Simulation summary

| crystal | space group | case | functional | remark | result |
|---|---|---|---|---|---|
| ordered Hf₀.₅Zr₀.₅O₂ | No. 7 | Sr_Hf–La_Zr center, polar orthorhombic phase, Hf and Zr in alternate (001) planes, charge 0, spin 1/2, about C1 symmetry, nucleus: Zr with 7 O at 2.11 to 2.19 Å, 2.14 Å from the atom with the most spin | r2SCAN on HSE06 geometries | the defect's images may have set the spin's place; the isotropic part lacks core polarization; in a test radical the isotropic part was over 25% off the all-electron value | axial hyperfine parameter b of ⁹¹Zr (defined by A∥ = a + 2b) 0.27 MHz |
| (101) surface of α-cristobalite SiO₂ with 4.9 Q³ silanols/nm² | - | band of the torsion of OH bonded to Zr (one mode per cell) at the reacting site before the step Zr-O-H* + HfCl4 → Zr-O-HfCl3* + HCl (earlier: ZrCl4 binds at O-H and loses Cl as HCl, then H2O replaces the grafted group's Cl with OH, releasing HCl (three times)), 1.6 nm² per periodic cell | r2SCAN+rVV10 | not checked against measurements; less sure, as it couples to atoms that were held | surface-normal component of the infrared intensity per cell 23 km/mol |
| monoclinic ZrO₂ | - | Pd_Zr defect, charge -1, spin 1/2, about C1 symmetry, nucleus: O with 2 Zr at 2.00 to 2.08 Å and 1 Pd at 2.24 Å, 2.24 Å from the atom with the most spin | HSE | - | ¹⁷O A_iso -88.7 MHz; ¹⁷O anisotropic HFCC A_aniso (A∥ = A_iso + 2A_aniso) -19.7 MHz; e²qQ/h for ¹⁷O -2.97 MHz; asymmetry of the EFG tensor 0.23; site spin magnetisation (Voronoi-cell integration) 0.124 electrons; s-orbital spin population in the atom's PAW sphere 0.011 electrons |
| gaseous PO2H | - | name: hydridodioxophosphorus | binary-encounter-Bethe (BEB) theory on G0W0 levels//ωB97X-D3(BJ) | not checked against measurements | 200 eV total electron ionisation (EI) cross-section 5.07 Å²; 500 eV total electron ionisation (EI) cross-section 3.12 Å²; 1000 eV total electron ionisation (EI) cross-section 1.93 Å² |
| Hf₂Si₂O₅N₂ (amorphous) | - | reaction Si-O + NH3 → Si-NH2 + H-O of one molecule with one Si-O bond, for a typical Si–O bond of 1.65 Å, with 2 O and 2 N neighbors on the attacked Si and 1 Si and 2 Hf on the leaving O, whose other bonds make angles of 85° and 133° with this bond | rev-vdW-DF2 on r2SCAN+rVV10 geometries | barely checked against measurements; a learned potential made the glass; other bonds change too; probably about 0.2 eV too low, to judge by coupled cluster on molecules; the search is unsure in glasses with a metal; the highest of 2 saddles; includes the molecule's move from another atom, where it may react more easily; a higher saddle may lie on the way | Ea (from the molecule's lowest state next to the bond) 2.15 eV |
| the gas-phase oxidative addition Mo(EtCp)2 + SiH4 → MoH(EtCp)2(SiH3) | - | - | ωB97M-V//ωB97X-D3(BJ) | this method missed its lab check on activation energies; part of the path wasn't followed, so the barrier may be higher | ΔH‡ (298 K, triplet path, relative to separated reactants) 46.9 kJ mol⁻¹ |
| beta-Ga₂O₃ | No. 12 | Bi_Ga defect, charge +1, spin 1/2, on the Ga site with 6 O at a mean 2.00 Å, about Cs symmetry, nucleus: O with 3 Ga at 1.89 to 2.13 Å and 1 Bi at 2.20 Å, 2.2 Å from the atom with the most spin | PBEsol on HSE06 geometries | - | ¹⁷O A_iso -38.4 MHz; ¹⁷O anisotropic HFCC A_aniso (A∥ = A_iso + 2A_aniso) -15.5 MHz; site spin magnetisation (Voronoi-cell integration) 0.097 electrons |
| amorphous gallium zinc oxide with an atomic Ga:Zn ratio of 5:1 | - | Ga atom (bonded to 5 O; 3.74 Å from the defect) at interstitial H (charge +1; as a hydroxyl; nearest metals Ga at 2.5 Å, Ga at 2.5 Å, Ga at 2.8 Å, Zn at 3.1 Å and Zn at 3.3 Å) | r²SCAN | such values missed their lab check; a learned potential made the glass | quadrupole interaction constant C_Q of the ⁷¹Ga nucleus -21.4 MHz; asymmetry ηQ of the quadrupole coupling tensor 0.47 |
| Sb on W's site in amorphous Ta40W35Si25 | - | mean over sites | RPBE on r2SCAN geometries | not checked against measurements; a learned potential made the glass; only 1 site gave a value; sites were chosen for an easy hop of the host's atom | attractive interaction energy with a neighbouring W vacancy (negative if repulsive) 0.27 eV |
| the reaction Co(EtCp)2(g) + 14 O2(g) → Co(s) + 14 CO2(g) + 9 H2(g) | - | - | ωB97M-V with measured sublimation enthalpies | this method missed its lab check | ΔrH(298 K) -57.73 eV |
| amorphous HfO₂/amorphous Al₂O₃ heterostructure | - | O atom (bonded to 3 Al at 1.78 to 1.93 Å; 4.3 Å from the defect's centre; 5.1 Å into the amorphous Al2O3 from the other interface) at an O vacancy (charge +2; 4.2 Å into the amorphous Al2O3 from the interface) in a stack | PBEsol ΔSCF on HSE06 geometries | atoms' shifts narrowly missed their lab check; one small model of the interface; includes a wider rearrangement of the stack | O 1s XPS peak shift toward higher binding energy from the average position inside the amorphous Al₂O₃ before the defect is introduced 0.88 eV; O 1s core-level shift in the initial-state approximation, relative to the average for atoms inside the amorphous Al₂O₃ in the absence of the defect 0.88 eV; O 1s final-state shift, referenced to the mean peak position in the interior of the pristine amorphous Al₂O₃ 0.00 eV |
| gas-phase ion-pair formation e⁻ + Se(tBu)2 → Se(tBu)⁻ + tBu⁺ + e⁻ | - | - | PBE0-D3(BJ)//ωB97X-D3(BJ) | not checked against measurements | 0 K thermochemical limit for the reaction 7.17 eV |
| fluorinated wurtzite ZnO(10-10), with 11.9 F per nm² | - | ligand transfer F* + CH3COCl → Cl* + CH3COF, which hands Cl to a top Zn atom (originally bonded to 4 F and 1 O), 1.34 nm² cell | HSE06-D3(BJ)//r2SCAN+rVV10 | r2SCAN+rVV10 missed its lab check on barriers; a higher saddle may lie on the way; a more strongly bound state lies off this path; the barrier may be largely the molecule's release from another site; the surface is metastable, as it has a lower form | overall energy barrier, desorption included (largest energy rise from any state to any later state) 0.58 eV |
| α-Al2O3 | R-3c | Ca on Al's site next to Hf on Al's site, charge +1, spin 1/2, about C1 symmetry, nucleus: Al with 6 O at 1.80 to 2.01 Å, 1.97 Å from the atom with the most spin | HSE | - | ²⁷Al nuclear quadrupole coupling constant (NQCC) 4.71 MHz; asymmetry of the EFG tensor 0.43; site spin magnetisation (Voronoi-cell integration) -0.007 electrons; s-orbital spin population in the atom's PAW sphere -0.002 electrons; PAW-sphere p spin population of the atom -0.003 electrons; atomic d spin population ρd (PAW sphere) -0.002 electrons |
| amorphous indium gallium oxide with an atomic In:Ga ratio of 2:1 | - | O atom (bonded to 2 In and 2 Ga; to 1 In and 2 Ga without the defect; 3.64 Å from the defect) at interstitial H (charge -1; as a hydroxyl; nearest metals Ga at 2.4 Å, In at 2.7 Å, In at 2.8 Å, Ga at 2.8 Å and In at 3.0 Å) | r²SCAN | such values missed their lab check; a learned potential made the glass; it may ionize in a larger cell; metals trap two of the electrons, and in HSE06 such forms are almost never as stable as charge +1 | ¹⁷O C_Q 3.69 MHz; asymmetry ηQ of the quadrupole coupling tensor 0.48 |
| additional F atom in a-Ta₄N | - | without zero-point correction, top of the lowest-barrier long-range migration path in one cell, tantalum neighbors at 1.99, 2.02 and 2.07 Å | PBEsol on rescaled r2SCAN geometries | not checked against measurements; for H in metallic glasses such barriers are mostly above the measured ones; a learned potential made the glass | permeability activation energy EΦ per atom referenced to F₂(g) -0.88 eV |
| reaction Ru(CH3C(CH)CHC(CH2)CH3)* → Ru* + CH3C(CH)CHC(CH2)CH3* on Ru(10-15) precovered with 13.3 O per nm² | - | slab cell with a surface area of 1.35 nm² | rev-vdW-DF2 | this method puts whole depositions too far uphill; the layer rearranges into a higher form than its reference, and a lower one may exist; the search may have missed a lower arrangement of the layer | energy change of the surface reaction, each species adsorbed on its own 0.50 eV |
| GaN | - | V_Ga–Al_Ga center, overall spin moment 3 μB when the defect charge is 0, 2 μB when it is -1 | DD-r2SCAN | the spin is unsure | mass-weighted lattice relaxation ΔQ between the 0 and -1 charge states 1.73 amu^½ Å; maximum ionic displacement between the 0 and -1 charge states 0.13 Å |
| Si(111), with one OH on each top Si atom | - | reaction O-H* + HfCl4 → O-HfCl3* + HCl (first ligand exchange), 1.15 nm² cell | transition-state theory on r2SCAN+rVV10 | this method missed its lab check on barriers | log10[k(100 °C)/s⁻¹], starting from the adsorbed state 8.5; log10[k(200 °C)/s⁻¹], starting from the adsorbed state 9.3; log10[k(300 °C)/s⁻¹], starting from the adsorbed state 9.8; log10[k(400 °C)/s⁻¹], starting from the adsorbed state 10.1 |
| a-InGaZnO₄ with 6.9 surface OH sites per nm² | - | band of the O-H stretch of hydrogen-bonded OH bonded to Ga and Hf (one mode per cell) at the reacting site after the step O-HfCl3* + H2O → O-HfCl2(OH)* + HCl (earlier: HfCl4 binds at O-H and loses Cl as HCl), 1.2 nm² per periodic cell | r2SCAN+rVV10 | such values missed their lab check in r2SCAN+rVV10; one small patch, and a learned potential made the glass; other bonds also changed, which the equation doesn't show; the product may have lower forms; rough for a hydrogen-bonded group | fundamental frequency in the Morse oscillator model 3363 1/cm |
| isolated slab of 8 cation layers cleaved from bulk α-Al₂O₃ (corundum, R3̄c) along the (011̄2) plane | - | Miller indices w.r.t. a = 4.8, b = 4.8, c = 13.0 Å, 2 by 2 supercell, clean, 1 V_O and 2 Mg_Al per 97 Å², dopants in the outermost cation plane | r2SCAN+rVV10 | not checked against measurements | average ECN of Mg 3.75; avg. bond length (Mg) 1.949 Å; mean QTAIM charge of Mg 1.67 e; d_min(Mg–Mg) 3.78 Å; nearest oxygen vacancy–magnesium distance 1.99 Å; mean change in the vectors of bonds distant from the dopant sites 0.00 Å |
| In₂SSe₂ quintuple layer of α-In₂Se₃ type (Se-In-Se-In-S from the top) | - | geometry optimized from a polar guess, CN 4 metal at the bottom and CN 6 metal at the top | GGA-PBEsol | not checked against measurements; another form is lower than the polar one | a 3.963 Å; thickness between the outermost atomic planes 6.64 Å; z of the middle anion minus the mean metal z 0.419 Å; out-of-plane 2D polarisation (positive upwards) -9.77 pC/m; electrostatic potential difference (top vacuum minus bottom vacuum) -1.103 V |
| GaSb | - | Hᵢ–V_Sb center, Cs geometry, charge q = 0 | PBEsol at r2SCAN's lattice | - | d(H–Ga) at the defect (64-atom host supercell, 1 k-point) 1.591 Å |
| β-Si3N4(0001) with 6.0 NH2 and 6.0 NH per nm² | - | surface N atom (bonded to H and Si, and to Si of the adsorbate; donating an H bond to N; level with the adsorbate-free surface's top heavy atom) beside the adsorbed product of the step N-SiCl3* + N2H4 → N-SiCl2(NHNH2)* + HCl (earlier: SiCl4 binds at N-H and loses Cl as HCl), coverage 0.67 per nm² | HSE06 ΔSCF on r2SCAN+rVV10 geometries | its lab check passed, but had no case like this; the product may have lower forms | N 1s BE (vs. E_vac of the adsorbate-free surface, one-point calibration to experiment) 401.63 eV; XPS chemical shift of N 1s from the substrate component 1.19 eV |
| organosilicate glass (SiCOH) with one methyl group to three Si (modelled as Si30C10O55H30) | - | one NH3 molecule, at one cell's bottleneck, centred 1.11 Å from the nearest atom of the undisturbed glass, closest contact H to H 2.08 Å, at the transition state | r2SCAN+rVV10 | the glass is a bond-switching model; a lower path may be missing; the top is approximate, as no saddle converged | 7th highest harmonic frequency of the guest (host atoms fixed) 360 1/cm; 8th highest harmonic frequency of the guest (host atoms fixed) 320 1/cm; 9th highest harmonic frequency of the guest (host atoms fixed) 210 1/cm; 10th highest harmonic frequency of the guest (host atoms fixed) 180 1/cm; 11th highest harmonic frequency of the guest (host atoms fixed) 140 1/cm |
| MoF₆ adsorbed on the clean AlN(101̄0) surface | - | molecular adsorbate, areal density 1.08 nm⁻² | r2SCAN+rVV10 | the program warned about an electronic state; the gap nearly closes, so it's sensitive to the cell and method; at best metastable, as a reacted form is lower in r2SCAN+rVV10 | net charge of the adsorbed species by Bader partitioning -1.01 e; adsorption-induced vacuum level shift 0.52 eV; absolute Hirshfeld spin moment of the adsorbate 1.03 Bohr magnetons |
| bare InP(110) surface | - | etch step *InF + HF(g) → *InF-F + H (on 1 P), where F is shared with In (HF splitting its H-F bond; once the site has reacted with 1 HF), 1.47 nm² slab cell | ωB97M-V//r2SCAN+rVV10 | not checked against measurements; a barrierless path may exist; a higher saddle may lie on the way; a lower path may exist | intrinsic barrier from the adsorbed state 0.85 eV; transition-state energy vs. reactants at infinite separation -0.25 eV; ETS − E_intermediate for the reverse step 0.56 eV |
| gaseous In(acac) | - | name: (acetylacetonato)indium | binary-encounter-Bethe (BEB) theory on G0W0 levels//ωB97X-D3(BJ) | not checked against measurements | 70 eV total electron ionisation (EI) cross-section 20.3 Å²; 100 eV total electron ionisation (EI) cross-section 20.1 Å²; 200 eV total electron ionisation (EI) cross-section 16.5 Å²; 500 eV total electron ionisation (EI) cross-section 9.98 Å²; 1000 eV total electron ionisation (EI) cross-section 6.14 Å² |
| 4H-SiC | - | Ti_C defect, 4H, hexagonal C site, q=+1, 1 unpaired e⁻, Ti in a vacancy–interstitial-like position, 1·10²⁰ defects per cm³, free-carrier scattering neglected, orientation average | PBEsol (partly with r2SCAN force constants) + T-matrix and Boltzmann transport | the same calculation in r2SCAN missed its lab check on dopants that give free carriers; the defect's scattering is probably a little low; leaves out scattering by the defect's spin or reorientation; from a small supercell, whose images affect the defect strongly | κph at 300 K for a 20 nm phonon-boundary scattering length 20.4 W m⁻¹ K⁻¹; κph at 300 K for a 100 nm phonon-boundary scattering length 37.7 W m⁻¹ K⁻¹; κph at 300 K for a 1000 nm phonon-boundary scattering length 64.6 W m⁻¹ K⁻¹ |
| amorphous In-Ga-Zn oxide (In:Ga:Zn = 5:1:3) | - | O atom (bonded to 3 In; 3.35 Å from the defect) at interstitial H (charge +1; as a hydroxyl; nearest metals In at 2.5 Å, In at 2.6 Å, Zn at 2.6 Å, In at 2.7 Å and Zn at 2.7 Å) | LAK on r2SCAN geometries | such values missed their lab check; a learned potential made the glass | ¹⁷O C_Q 4.14 MHz |
| GaAs | - | V_Ga–Si_As center, charge -1, spin 1/2, about Cs symmetry, nucleus: Ga with 4 As at 2.45 to 2.48 Å, 6.04 Å from the atom with the most spin, mean of 2 alike | PBEsol on HSE06 geometries | this charge is never the stable one; not a gapped ground state in this method | site spin magnetisation (Voronoi-cell integration) 0.012 electrons |
| isolated Sb adatom on Au(111) | - | - | RPBE | the same calculation in r2SCAN+rVV10 missed its lab check on barriers | adatom migration barrier for hopping in the most favourable direction 0.184 eV |